DFT results

isolated neutral In–Cs atom pair, lowest state found, V(r)/(Z_1Z_2e²/4πε_0r) by scalar-relativistic r²SCAN (remark: not checked against measurements) -> screening function (1.4 Å apart) 0.00229, screening function (1.5 Å apart) 0.00173, screening function (1.6 Å apart) 0.00131, screening function (1.8 Å apart) 0.000748, screening function (2 Å apart) 0.000420, screening function (2.2 Å apart) 0.000224